First-principles data

Q: What does ωB97M-V//ωB97X-D3(BJ) give for gaseous InF2Br (name: bromodifluoroindium) (remark: not checked against measurements)?
A: The vertical IP is 11.64 eV, the adiabatic IE is 10.96 eV, the vertical EA is 1.26 eV, the EA_ad is 2.43 eV and the vertical electron detachment energy of the anion is 3.47 eV.

Q: What does r2SCAN give for the point defect C$_{\mathrm{i}}$ in zinc-blende Si$_{0.5}$Ge$_{0.5}$ (ordered compound, not a random alloy, M$_{tot}$(q = +1) = 1 μB, M$_{tot}$(q = 0) = 0 μB) (remark: this method missed its lab check)?
A: The E(+/0) - E$_{VBM}$ is 0.11 eV and the donor ionization energy (+/0) is 0.67 eV.

Q: What does PBEsol give for o-Hf$_{0.5}$Zr$_{0.5}$O$_2$ (Pca2₁, polar) with 3.12% of O sites vacant and uncompensated ((001) film, 0% biaxial strain, one Hf$_{16}$Zr$_{16}$O$_{62}$ SQS) (remark: not checked against measurements)?
A: The cell length a is 5.238 Å, the lattice constant b is 5.036 Å and the lattice constant c is 5.036 Å.

Task: estimate the RPBE result for tungsten substituted for silicon at the (112)[1$\bar{1}$0] symmetrical tilt grain boundary in C11b-structured WSi$_2$ (one antisite atom per 0.82 nm²) (remark: not checked against measurements).
Answer: E$_{seg}$(free surface) − E$_{seg}$(interface) per antisite atom in the Rice-Wang model, with E$_{seg}$ negative if bound and the surface site the one left by cleavage 0.17 eV

Task: estimate the r2SCAN result for an isolated [110] nanowire with a diameter of 1.33 nm, made of tantalum (Im$\bar{3}$m) (36 atoms per unit cell).
Answer: fraction of bulk bonds broken in the ideal cut (bond cutoff 3.44 Å) 22 % and fraction of undercoordinated atoms in the ideal bulk-cut structure 67 %

Task: estimate the r2SCAN+rVV10 result for the (11$\bar{2}$0)-oriented 180° wall in LiTaO$_3$ (R3c) (the Y wall) (remark: not checked against measurements).
Answer: E$_{DW}$ 84.4 mJ/m², Peierls barrier of the domain wall per unit area 26.2 mJ/m², activationless field for motion of the whole domain wall at 0 K 3.5 MV/cm, change in polarization across the domain wall 121.4 μC/cm2, expansion normal to the domain wall 0 pm and largest Bloch-like polar displacement in the wall 0.02 Å

Q: What does r2SCAN + a Boltzmann size-effect model give for Ni$_5$Al$_3$ intermetallic (Cmmm) ((101) top surface, in-plane current perpendicular to [010], single crystal, fully diffuse surfaces, setting with a < b) (remark: not checked against measurements; its bulk resistivity comes from a calculation that missed its lab check)?
A: The ρ$_{film}$ (5 nm, 295 K) is 20.2 uOhm cm, the ρ$_{film}$ (10 nm, 295 K) is 15.7 uOhm cm and the ρ$_{film}$ (20 nm, 295 K) is 13.2 uOhm cm.

Q: What does RPBE//rev-vdW-DF2 give for CH$_3$CCH$_2$* + O* → CH$_3$CCH* + OH* on Mo(110) (remark: not checked against measurements)?
A: The energy of reaction with all species adsorbed separately is -0.10 eV.

Q: What does RPBE//rev-vdW-DF2 give for CH$_3$C(O)CHCC* on Si-terminated CoSi$_2$(111) (remark: the same calculation in rev-vdW-DF2 missed its lab check; the surface itself rearranges)?
A: The formation energy referenced to gas-phase CH$_4$, H$_2$O and H$_2$ is 7.25 eV.

Q: What does harmonic transition-state theory on RPBE//rev-vdW-DF2 give for the reaction Ni(Cp)* → Ni* + (Cp)* on Al/Ni-terminated NiAl(110) precovered with 12.8 Al per nm² (in-plane cell area 0.94 nm²) (remark: the surface itself rearranges; the barrier may be too high, as the path starts above the reactants' lowest state; the saddle is mainly another motion than the bond's breaking)?
A: The log10 of the reverse rate constant in s⁻¹ at 300 °C, per site at unit coverages is 0.4.

Task: estimate the r2SCAN on r2SCAN+rVV10 geometries result for a C atom (in C4H9S; bonded to 2 H, C and S) of reacted BuSH (split into C4H9S (on Ru) and H (on Ru)) on bare RuAl(110) (coverage 1.00 per nm²) (remark: other products may be lower).
Answer: initial-state Bader charge of C (no core hole) -0.09 e, final-state partial charge on C from Bader analysis, including the charge of the core hole -1.07 e and Bader electron gain ΔN of the adsorbate in response to core ionization (overestimates the transferred charge) 0.65

Task: estimate the B2GP-PLYP-D3(BJ)//ωB97X-D3(BJ) result for the gas-phase dissociation ZnCl2(NMe3) → ZnCl(NMe3) + Cl (remark: not checked against measurements).
Answer: dissociation energy at 0 K 4.64 eV

Q: What does transition-state theory on rev-vdW-DF2//r2SCAN+rVV10 give for the reaction HfCl4 → HfCl3* + Cl* at a full inhibitor layer of butylphosphonic acid (bound by BuPO3H2 + OH* → PC4H10O3* + H2O; 5.6 per nm²) on OH-covered Cu$_2$O(100) (5.6 bridging OH per nm²), a model for native Cu oxide (cell footprint 1.43 nm², gas pressure set to 10 Pa) (remark: not checked against measurements; a surface atom is drawn up, over an unknown barrier; from a constrained structure, not a true saddle; with estimated vibrations)?
A: The lg(k/s⁻¹) for the reaction starting from the adsorbed state, 250 °C is -46.8.

Q: What does r2SCAN give for oxygen vacancy in amorphous indium–gallium–zinc oxide (In:Ga:Zn atomic ratio 4:2:3) (averaged over O sites coordinated by 4 In) (remark: a learned potential made the glass; not checked against measurements)?
A: The energy relative to the average O site, charge +2 is 0.07 eV.

Q: What does r2SCAN+rVV10 give for the reaction N-AlMe(OiPr)* + H → N-Al(OiPr)(CH2)* + H2 (hydrogen abstraction by a radical; following N-H* + AlMe2(OiPr) → N-AlMe(OiPr)* + CH4; the grafted Al is bonded to one N and one NH2 of the surface) on AlN(10-10), with one NH2 on each top Al and one H on each top N (0.93 nm² cell)?
A: The net charge of the reacting C atom from Bader analysis of the transition state is -0.79 e.

Task: estimate the transition-state theory on HSE06-D3(BJ)//r2SCAN+rVV10 result for the reaction Ru(CO)3(dmbd·H)* + H2 → RuH(CO)3(dmbd·H)* + H* (with that H on an atom that held the fragment) on methylated amorphous SiO2 (a model of SiOCH), with 2.8 Si-CH3 and 1.4 OH per nm², carrying the product of O-H* + Ru(dmbd)(CO)3 → O-Ru(CO)3(dmbd·H)* (cell footprint 1.45 nm², gas pressure set to 10 Pa) (remark: not checked against measurements; one patch of a glass that a learned potential made; the product can fall back, so it assumes a further step that takes 1 s; the slab may have a lower form; with estimated vibrations).
Answer: log10 of the net rate per site in s⁻¹ at 150 °C, for this reaction in the absence of competing ones -13.9, log10 of the net rate per site in s⁻¹ at 250 °C, for this reaction in the absence of competing ones -13.2, log10 of the net rate per site in s⁻¹ at 350 °C, for this reaction in the absence of competing ones -12.7 and log10 of the net rate per site in s⁻¹ at 450 °C, for this reaction in the absence of competing ones -12.4

Q: What does PW6B95-D3(BJ)//ωB97X-D3(BJ) give for the gas-phase ligand-exchange reaction SiHCl$_3$ + SiH$_3$N(CH$_3$)$_2$ → SiCl$_3$N(CH$_3$)$_2$ + SiH$_4$ (remark: not checked against measurements; part of the path wasn't followed, so the barrier may be higher)?
A: The ΔH‡ (298 K, singlet path, vs. separated reactants) is 72.3 kJ/mol.

Q: What does CCSD(T)//ωB97X-D3(BJ) give for the gas-phase DEA channel S(OH)$_2$ + e⁻ → S(OH)⁻ + OH (remark: not checked against measurements)?
A: The thermochemical onset at 0 K is 1.52 eV.

Task: estimate the ωB97X-D3(BJ) result for the TS of the silylation Sn(CH$_3$)$_4$(g) + SiH$_4$(g) → Sn(SiH$_3$)(CH$_3$)$_3$(g) + CH$_4$(g) (on the S = 0 spin surface).
Answer: breaking Sn–C bond length 2.40 Å, Sn-C Mayer bond order (breaking bond) 0.50, breaking H–Si bond length 2.08 Å, H-Si Mayer bond order (breaking bond) 0.40, length of the forming Sn–Si bond 3.15 Å and BO_Mayer(Sn–Si) of the forming bond 0.28

Q: What does r2SCAN give for an O atom (bonded to 2 In and 1 Zn; 3.04 Å from the defect) at an O vacancy (charge 0; the missing O was bonded to 1 Ga and 3 Zn; nearest metals Zn at 1.5 Å, Zn at 1.6 Å, Zn at 1.6 Å, Ga at 2.7 Å and In at 3.5 Å) in a-InGaZnO (In:Ga:Zn = 1:2:1) (remark: such values missed their lab check; a learned potential made the glass)?
A: The C_Q(¹⁷O) is 6.03 MHz and the asymmetry parameter η of the electric field gradient tensor is 0.33.

Q: What does LAK ΔSCF on r2SCAN geometries give for an In atom (with a share of the trapped electrons; neighbours O at 2.13, 2.24, 2.27 and 2.35 Å; nearest metal Zn at 2.73 Å; 3.96 Å from the defect) at interstitial H (charge -1; as a hydroxyl; nearest metals Ga at 2.4 Å, In at 2.7 Å, In at 2.9 Å, Zn at 2.9 Å and In at 3.1 Å) in a-InGaZnO (In:Ga:Zn = 2:1:1) (remark: not checked against measurements; a learned potential made the glass; the structure isn't a minimum in HSE06; it may ionize in a larger cell; metals trap two of the electrons, and in HSE06 such forms are almost never as stable as charge +1; includes a lasting rearrangement of the glass; without the cell's charged background, about 0.2 eV higher per unit of positive charge)?
A: The In 3d BE shift vs. mean In BE of the defect-free film is -0.58 eV.

Q: What does r2SCAN give for an O atom (bonded to 2 In and 1 Zn; 3.56 Å from the defect) at interstitial H (charge -1; as a hydroxyl; nearest metals Ga at 2.4 Å, Ga at 2.5 Å, Zn at 2.5 Å, Zn at 2.7 Å and In at 2.9 Å) in low-density a-InGaZnO$_4$ (ρ = 5.53 g/cm³) (remark: not checked against measurements; a learned potential made the glass; metals trap two of the electrons, and in HSE06 such forms are almost never as stable as charge +1; includes a lasting rearrangement of the glass; without the cell's charged background, about 0.2 eV higher per unit of positive charge; with the core hole its sign may differ)?
A: The initial-state chemical shift of the O 1s binding energy from its mean in the defect-free film is 0.02 eV and the change in the atom's initial-state O 1s binding energy on introducing the defect is 0.15 eV.

Task: estimate the HSE06 result for free-standing 2H-MoSe$_2$ monolayer with Ti at the Se site (remark: a charge is only barely stable; such values missed their lab check).
Answer: acceptor ionization energy (0/-) 1.88 eV, E$_{CBM}$ - E(0/-) 0.09 eV and (0/-1) charge transition level relative to the vacuum level -3.84 eV

Q: What does r2SCAN give for Si dangling bond back-bonded to two N and one O near the Si$_2$N$_2$O/Si(001) interface (3.4 Å into the amorphous Si2N2O from interface 2, total charge 0, reaction: Si-H + H2O → Si-OH + H2) (remark: one path at one site in one model; not checked against measurements)?
A: The initial-state energy relative to the isolated neutral passivated site and gas-phase H$_2$O is 0.31 eV, the energy of the transition state with respect to a lone neutral passivated site and a free H$_2$O molecule is 2.09 eV and the final-state energy relative to the isolated neutral passivated site and gas-phase H$_2$O is -0.22 eV.

Task: estimate the r2SCAN result for P trapped at a vacancy of Sc in Al3Sc (Pm-3m) (P next to 8 Al and 1 Sc).
Answer: smallest ħω of the three localized P modes in a rigid host lattice 27 meV, intermediate ħω of the three localized P modes in a rigid host lattice 34 meV and ħω_max of the three P modes (fixed host) 34 meV

Q: What does ωB97M-V/SMD//B3LYP-D4 give for Ga–P bond cleavage in GaCl$_2$(H$_2$O)-PH$_2$ (a cluster model of GaP) by HF in aqueous solution (with 3 extra explicit water molecules and 1 M etchant, route where the new group first attaches to the metal) (remark: this method missed its lab check; includes the metal's uptake of water; the metal may hold too few waters)?
A: The E$_{elec}$(RC) rel. to isolated reactants is -49.0 kJ/mol, the electronic energy of the first saddle point (Ga–F bond making with H transfer) relative to the separated-reactant asymptote is -22.9 kJ/mol, the electronic energy ΔE of intermediate 1 (bond unbroken, new ligand other than H₂O on the metal centre) with respect to the free reactants is -56.9 kJ/mol, the TS2 electronic energy (H transfer, vs. free reactants) is -6.8 kJ/mol, the electronic energy of IM2 (uncleaved, with a new non-water group attached to the metal) relative to the sum of the isolated reactant energies is -56.0 kJ/mol and the electronic energy of TS3 (Ga-P bond cleavage) relative to the separated reactants is -54.2 kJ/mol.

Task: estimate the ωB97M(2) with measured sublimation enthalpies and rev-vdW-DF2's formation energy of the solid result for the reaction 3 Mo(C6H6)2(g) + 6 SiH2Cl2(g) → Mo3Si(s) + 6 C6H6(g) + SiCl4(g) + 4 SiCl2(g) + 6 H2(g) (remark: the same calculation in ωB97M-V missed its lab check).
Answer: 298 K reaction enthalpy 0.86 eV

Q: What does PBEsol on r2SCAN+rVV10 geometries give for the perovskite modification of BaTiO$_3$ ((111) film clamped to the lattice of SrRuO3, space group R3m, pseudocubic axes a ≤ b ≤ c) (remark: not checked against measurements)?
A: The average Born effective charge of O along the a axis is -3.13 e, the average Born effective charge of O along the b axis is -3.13 e and the average dynamical effective charge of oxygen in the c direction is -3.14 e.

Q: What does scalar-relativistic Hartree-Fock give for an isolated pair of neutral Hg and Tl atoms (lowest electronic state found, relative to the separate atoms) (remark: not checked against measurements; lacks spin-orbit coupling, which matters here)?
A: The energy relative to the separated atoms at R = 1.2 Å is 177.1 eV, the energy relative to the separated atoms at R = 1.3 Å is 117.8 eV, the energy relative to the separated atoms at R = 1.4 Å is 77.98 eV, the energy relative to the separated atoms at R = 1.5 Å is 51.85 eV, the energy relative to the separated atoms at R = 1.6 Å is 34.73 eV and the energy relative to the separated atoms at R = 1.8 Å is 15.69 eV.

Task: estimate the r2SCAN+rVV10 result for MoCl5 adsorbed on a full inhibitor layer of butanoic acid (bound by nPrCOOH + NH2* → C4H7O2* + NH3; 4.3 per nm²) on amorphous Si3N4 with 4.3 NH2 and 4.3 NH per nm² (1.16 nm² cell) (remark: not checked against measurements; its electronic state is in doubt; one patch of a glass that a learned potential made; the slab has a lower form).
Answer: non-dissociative adsorption energy (negative if bound) -0.66 eV

Q: What does ωB97X-D3(BJ) give for gaseous IrCp(CO)(NH3)⁺ (doublet, cation of: ammine(carbonyl)(cyclopentadienyl)iridium)?
A: The carbonyl ligand Hirshfeld spin population is 0.11 and the Hirshfeld spin population on the NH3 ligand is 0.04.

Task: estimate the harmonic transition-state theory on optB88-vdW//rev-vdW-DF2 result for the reaction Zn(C2H5)Cl* → ZnCl* + C2H5* on Rh(111) (remark: the same calculation in rev-vdW-DF2 missed its lab check on barriers; only an estimate, as no saddle converged; a reactant or product has no intact minimum).
Answer: log10 of the reverse rate constant in s⁻¹ at 300 °C, per site at unit coverages 6.9